First-principles data

TPSS predicts that Ba2CoZnO2S2 (P3m1) (on the lattice of Sr2CoZnO2S2) has a magnetization M of 0.4 Bohr magnetons per atom.

PBEsol gives BeHgGe2As4 (Ama2) a formation enthalpy of 0.0 eV atom⁻¹.

PBEsol gives hexagonal ordered Ta0.375Nb0.625N (P-6m2) (P-6m2 order with 6% unlike pairs) an electronic DOS in a window of about ±0.4 eV centered on the Fermi energy of 0.129 states/eV per atom and a total-energy difference E − E(ordered P3m1) of 0.534 meV/atom.

r2SCAN predicts that Sn5Se6 (C2/m) has a unit-cell edge length a of 7.185 angstrom, a lattice constant b of 12.42 angstrom, a unit cell dimension c of 7.211 angstrom, a calculated density of 5.823 g/cm^3, a mean nearest-neighbour (NN) spacing of 2.854 angstrom and a conventional unit cell angle β of 108.9 deg.